formula, system, theory, remark, "enthalpy minus the summed enthalpies of the isolated reactants, all at 298 K [kJ/mol]"
reactant complex of the gas-phase abstraction MoHCp(CO)3 + Cl → MoCp(CO)3 + HCl, doublet, PBE0-D3(BJ)//ωB97X-D3(BJ), not checked against measurements, -102.3
association complex formed by VCl4 and Zn(C2H5)2 in the gas phase before they exchange ligands to yield V(C2H5)Cl3 and Zn(C2H5)Cl, doublet, PW6B95-D3(BJ)//ωB97X-D3(BJ), not checked against measurements, -22.1